Calculations on a 2D sheet of gallium(II) sulfide (uniaxially strained in-plane by +6%, normal to a shortest lattice vector, remaining dimensions unchanged) with PBE0@PBE yield an electron affinity of 3.85 eV.

With r2SCAN+D3(BJ), we obtain for a 2D sheet of antimony phosphide (remark: doubtful) an electron affinity of 3.82 eV.

Calculations on a sheet of In2SeS with r2SCAN meta-GGA yield an electron affinity of 4.33 eV.

With rSCAN, we obtain for a sheet of CrPSe4 an electron affinity of 5.08 eV.

With DFT (PBE), we obtain for a 2D sheet of HZO (+2% in-plane uniaxial strain perpendicular to the shortest lattice vector) an electron affinity of 3.30 eV.

Calculations on a 2D sheet of lead monoxide with DFT (PBEsol) yield an electron affinity of 2.21 eV.

Calculations on a 2D sheet of In1 S6 Sb2 Sc1 with MS2 (remark: doubtful) yield an electron affinity of 4.61 eV.

With RPBE, we obtain for a 2D sheet of Mo1 S4 W1 an electron affinity of 3.93 eV.

Calculations on a 2D sheet of Sb2 Sn1 Te4 (biaxially strained in plane by +1.2%) with HSE06 hybrid DFT yield an electron affinity of 4.46 eV.

Calculations on a 2D sheet of arsenic tritelluride with PBE+D3 yield an electron affinity of 4.21 eV.

With r2SCAN meta-GGA, we obtain for a 2D sheet of Sb1 Sc1 Se1 Te2 (remark: doubtful) an electron affinity of 4.71 eV.

With HSE06 hybrid DFT, we obtain for a 2D sheet of Cd1 Se2 Sn1 (remark: doubtful) an electron affinity of 3.60 eV.

Calculations on a 2D sheet of S1 Se5 Sn3 with DFT (PBE) (remark: doubtful) yield an electron affinity of 5.29 eV.

Calculations on a 2D sheet of Al2 B1 N3 (biaxially strained in plane by +1%) with HSE06@PBE yield an electron affinity of 1.88 eV.

Calculations on a 2D sheet of Ga2 S3 Sb2 Te3 (with the lattice vectors of Sc<sub>2</sub>Sb<sub>2</sub>S<sub>3</sub>Te<sub>3</sub>) with DFT (PBEsol) (remark: doubtful) yield an electron affinity of 4.84 eV.

With HSE06@PBE, we obtain for a sheet of Sb2S3 an electron affinity of 4.02 eV.